Q: What does PET-MAD-S 1.6 (machine-learned potential) give for Li2O (P42/mnm) (+0.75% uniaxial strain along [100])?
A: The energy difference ΔE with respect to the unstrained lattice is 0.050 meV/atom and the σ (uniaxial, tension positive) is 0.247 GPa.

Q: What does SevenNet-l3i5 (machine-learned potential) give for HfZr2C3 (P3m1) (-1.6% (0001) biaxial strain)?
A: The energy difference ΔE with respect to the unstrained lattice is 5.658 meV/atom and the average in-plane stress (tensile positive) is -3.489 GPa.

Q: What does DFT-PBEsol give for Sc2ZnSnO6 (R3) (+1% uniaxial strain parallel to [0001])?
A: The energy difference ΔE with respect to the unstrained lattice is 0.631 meV/atom and the σ (uniaxial, tension positive) is 1.763 GPa.

Task: estimate the GFN1-xTB (tight binding) result for Si2GeSn (Fmm2) (+0.5% uniaxial strain parallel to [001]).
Answer: energy difference ΔE with respect to the unstrained lattice 0.098 meV/atom and σ (uniaxial, tension positive) 0.250 GPa

Task: estimate the DFT (LDA) result for BaMg2SeS2 (Immm) (+3% uniaxial strain parallel to [001]).
Answer: energy difference ΔE with respect to the unstrained lattice 5.312 meV/atom and σ (uniaxial, tension positive) 2.521 GPa

Task: estimate the PET-OMat-S (machine-learned potential) result for In4AlPAs4 (R3m) (-2% uniaxial strain parallel to [11-20]).
Answer: energy difference ΔE with respect to the unstrained lattice 2.684 meV/atom and σ (uniaxial, tension positive) -1.563 GPa

Q: What does PET-OMat-S+D3(BJ) (machine-learned potential) give for AlBNP (Pmc21) (+3% (100) biaxial strain)?
A: The energy difference ΔE with respect to the unstrained lattice is 24.30 meV/atom and the average in-plane stress (tensile positive) is 10.83 GPa.

Task: estimate the DFT-HSE06 result for TaNbCuAl3 (R3m) (+2% uniaxial strain parallel to [1-100]).
Answer: energy difference ΔE with respect to the unstrained lattice 5.180 meV/atom and σ (uniaxial, tension positive) 5.629 GPa

Q: What does rVV10 give for 1T-SiTe2 (P-3m1) (-1.2% biaxial strain in the (0001) plane)?
A: The energy difference ΔE with respect to the unstrained lattice is 2.748 meV/atom and the average in-plane stress (tensile positive) is -1.436 GPa.

Task: estimate the vdW-DF3-opt2 result for boron nitride (BN) (Fmm2) (under +5.4% shear between [001] and [010]).
Answer: energy difference ΔE with respect to the unstrained lattice -0.302 meV/atom and σ_shear -0.194 GPa

Q: What does rVV10 give for laitakarite (Bi4Se3) (+1% (0001) biaxial strain)?
A: The energy difference ΔE with respect to the unstrained lattice is 1.210 meV/atom and the average in-plane stress (tensile positive) is 0.621 GPa.

Q: What does DFT-PBEsol give for MgCd4Te5 (I-4m2) (-3% (001) biaxial strain)?
A: The energy difference ΔE with respect to the unstrained lattice is 7.956 meV/atom and the average in-plane stress (tensile positive) is -1.280 GPa.